[r2SCAN+rVV10] rutile TiO2 with 1 Mg for Ti and 1 O vacancy in 8 formula units, lowest arrangement found, (001) film at -2% biaxial strain, space group Cm (remark: not checked against measurements): average distance from Mg to its bonded neighbors = 1.969 angstrom, shortest Mg bond length = 1.937 angstrom, effective coordination number (ECoN) of Mg = 4.9, maximum displacement of magnesium atoms from their ideal sites = 0.14 angstrom, average distance from Ti to its bonded neighbors = 1.921 angstrom, shortest Ti bond length = 1.755 angstrom
[r2SCAN+rVV10] rutile-phase TiO2 containing 1 Mg in place of Ti and 1 vacant O site per 8 formula units, lowest arrangement found, (101) film clamped to the lattice of IrO2, space group P1 (remark: not checked against measurements; for one orientation of the dopants): average distance from Mg to its bonded neighbors = 1.980 angstrom, shortest Mg bond length = 1.963 angstrom, effective coordination number (ECoN) of Mg = 5, maximum displacement of magnesium atoms from their ideal sites = 0.13 angstrom, average distance from Ti to its bonded neighbors = 1.925 angstrom, shortest Ti bond length = 1.753 angstrom